Ba4Bi2S (I4/mmm); PBE0; calculated band gap: 1.48 eV
CoRu5Sn6 (C2/m), biaxially strained by -2.4% in the (001) plane; hybrid DFT (HSE06); calculated band gap: 0.00 eV
Fe2PtPd3Ir2 (Pmmm); PBEsol+DMFT; calculated band gap: 0.00 eV
ordered In0.5Ga0.5P0.75As0.25 (Pm); r2SCAN+rVV10; calculated band gap: 0.67 eV